SrVO3 (P21/m), (010) surface, 7.9 Å film | LDA | highest spin magnetic moment among all atomic sites: 0.962 μB